Computed values

α-cristobalite SiO2(101) surface with 4.9 single silanol groups per nm², band of the O-H stretch of OH bonded to Hf and Si (one mode per cell) at the reacting site before the step Hf-O-H* + Zr(NMe2)4 → Hf-O-Zr(NMe2)3* + HNMe2 (earlier: HfCl4 binds at O-H and loses Cl as HCl, then H2O replaces the grafted group's Cl with OH, releasing HCl (three times)), computational cell 1.6 nm² in area by r2SCAN+rVV10 (remark: such values missed their lab check in r2SCAN+rVV10) -> harmonic vibrational wavenumber ν̃ 3693 cm^-1, anharmonicity-corrected wavenumber (Morse model) 3501 cm^-1, harmonic wavenumber with deuterium substituted for hydrogen 2688 cm^-1